r2SCAN on HSE06 geometries gives a substitutional gold atom paired with fluorine in an interstitial position (Au(Si)–Fᵢ) in diamond cubic Si (charge -1, spin 1/2, about Cs symmetry, nucleus: Si with 3 Si at 2.32 to 2.36 Å and 1 Au at 2.43 Å, with the most spin) (remark: sensitive to the k-mesh; the isotropic part lacks core polarization) an A_iso(²⁹Si) of -190 MHz and a silicon-29 dipolar hyperfine coupling constant (A∥ − A_iso)/2 of -30.5 MHz.